We ran r2SCAN+rVV10//rev-vdW-DF2 on V₆C₅ (P3₁12, no. 151) (remark: not checked against measurements) and found that its E_form is -0.68 eV per atom.
We ran optB88-vdW on rev-vdW-DF2 geometries on an ordered monolayer of the phosphonic acid C12H11O3P (R-PO(OH)2 → RPO3H* + ½ H2, R = biphenyl-4-yl) on bare TiN(100) (4.48 molecules per nm², 2 per cell) (remark: this kind of calculation missed its lab check; such changes were mostly too negative; noisy by about 0.05 eV) and found that its overlayer-induced change in work function ΔW is 0.03 eV.